the gas-phase dissociation CoCp(C2H4)⁻ → Co(C2H4) + Cp⁻ by ωB97M-V//ωB97X-D3(BJ) (remark: not checked against measurements; a ground state's spin is unsure; spin-contaminated) -> 0 K dissociation energy 2.68 eV
the gas-phase dissociation PH2(OEt)⁺ → PH2 + OEt⁺ (rearranged) by ωB97M-V//ωB97X-D3(BJ) (remark: not checked against measurements) -> 0 K dissociation energy 0.88 eV
gas-phase dissociation Hf(SH)2⁻ → Hf(SH)⁻ (rearranged) + SH by ωB97M-V//ωB97X-D3(BJ) (remark: not checked against measurements) -> 0 K dissociation energy 2.55 eV
the gas-phase dissociation SiClI2⁺ → SiClI + I⁺ by ωB97M-V//ωB97X-D3(BJ) (remark: not checked against measurements) -> 0 K dissociation energy 4.26 eV
gas-phase dissociation AlMe3(CO)⁻ → AlMe2(CO)⁻ + CH3 by ωB97M-V//ωB97X-D3(BJ) (remark: not checked against measurements; spin-contaminated) -> 0 K dissociation energy 3.13 eV
gas-phase NH2 elimination from Mo(NH2)3⁻ yielding Mo(NH2)2⁻ by ωB97M-V//ωB97X-D3(BJ) (remark: not checked against measurements) -> 0 K dissociation energy 3.33 eV
gas-phase cleavage of the parent ion CH2ClBr⁺ into the fragment ion CH2Cl⁺ and atomic Br by ωB97M-V//ωB97X-D3(BJ) (remark: not checked against measurements) -> 0 K dissociation energy 0.88 eV
the gas-phase dissociation LaCl3(SMe2)⁻ → LaCl2(SMe2)⁻ + Cl by ωB97M-V//ωB97X-D3(BJ) (remark: not checked against measurements; a ground state's spin is unsure) -> 0 K dissociation energy 5.64 eV
gas-phase dissociation RuCpMe⁻ → RuMe⁻ + Cp by ωB97M-V//ωB97X-D3(BJ) (remark: not checked against measurements; a ground state's spin is unsure; spin-contaminated) -> 0 K dissociation energy 3.55 eV
anion dissociation (PBr3⁻ → PBr2⁻ + Br, gas phase) by ωB97M-V//ωB97X-D3(BJ) (remark: not checked against measurements) -> 0 K dissociation energy 2.30 eV
gas-phase cleavage of the parent ion NbBr2⁺ into the fragment ion NbBr⁺ and atomic Br by ωB97M-V//ωB97X-D3(BJ) (remark: not checked against measurements) -> 0 K dissociation energy 3.44 eV
gas-phase dissociation GaMePh⁻ → GaPh⁻ + CH3 by ωB97M-V//ωB97X-D3(BJ) (remark: not checked against measurements) -> 0 K dissociation energy 2.50 eV
gas-phase cleavage of the parent ion OsO2Cl2⁺ into the fragment ion OsOCl2⁺ and atomic O by ωB97M-V//ωB97X-D3(BJ) (remark: not checked against measurements) -> 0 K dissociation energy 3.84 eV
gas-phase dissociation ZrCl2(OMe)⁺ → ZrCl2 + OCH3⁺ (rearranged) by ωB97M-V//ωB97X-D3(BJ) (remark: not checked against measurements) -> 0 K dissociation energy 5.24 eV
gas-phase H atom loss from PbH⁺ to form Pb⁺ by ωB97M-V//ωB97X-D3(BJ) (remark: not checked against measurements) -> 0 K dissociation energy 1.66 eV
gas-phase dissociation Ta(NtBu)Br3⁻ → TaBr3 + NtBu⁻ by ωB97M-V//ωB97X-D3(BJ) (remark: not checked against measurements; a ground state's spin is unsure) -> 0 K dissociation energy 7.47 eV
dissociation of gaseous GeH3(SH)⁺ into GeH2(SH) and H⁺ by ωB97M-V//ωB97X-D3(BJ) (remark: not checked against measurements) -> 0 K dissociation energy 7.45 eV
gas-phase dissociation GaMe2(NC4H8)⁺ → GaMe2 + NC4H8⁺ (rearranged), ligand: pyrrolidino by ωB97M-V//ωB97X-D3(BJ) (remark: not checked against measurements) -> 0 K dissociation energy 1.39 eV
gas-phase dissociation RuCp⁻ → Ru + Cp⁻ by ωB97M-V//ωB97X-D3(BJ) (remark: not checked against measurements; a ground state's spin is unsure; an atom's spin-orbit lowering may be too small) -> 0 K dissociation energy 2.02 eV
dissociation of gaseous SiF3⁺ into SiF2 and F⁺ by ωB97M-V//ωB97X-D3(BJ) (remark: not checked against measurements) -> 0 K dissociation energy 12.70 eV
the gas-phase dissociation PCl2(NCO)⁺ → PCl2⁺ + NCO by ωB97M-V//ωB97X-D3(BJ) (remark: not checked against measurements) -> 0 K dissociation energy 2.56 eV
gas-phase fragmentation of the MoCl2(CO)3⁻ anion to Cl⁻ and neutral MoCl(CO)3 by ωB97M-V//ωB97X-D3(BJ) (remark: not checked against measurements) -> 0 K dissociation energy 2.64 eV
gas-phase fragmentation of the NClBr2⁻ anion to Br⁻ and neutral NClBr by ωB97M-V//ωB97X-D3(BJ) (remark: not checked against measurements) -> 0 K dissociation energy 0.27 eV
gas-phase dissociation SnCl3(NHMe)⁺ → SnCl3⁺ + NHMe by ωB97M-V//ωB97X-D3(BJ) (remark: not checked against measurements; the ion is at best metastable) -> 0 K dissociation energy 2.56 eV